Computed values

According to r2SCAN+rVV10, H2O adsorbate on clean α-quartz SiO2(0001), siloxane-terminated (adsorbed without dissociation, 0.70/nm²) has a deformation energy of the surface of 0.01 eV, a deformation energy of the adsorbate of 0.00 eV, an interaction energy of the deformed adsorbate and surface of -0.21 eV, a nonlocal dispersion term of the adsorption energy of -0.07 eV, a zero-point energy change on adsorption of 0.04 eV and a highest harmonic wavenumber of the adsorbate of 3894 cm-1.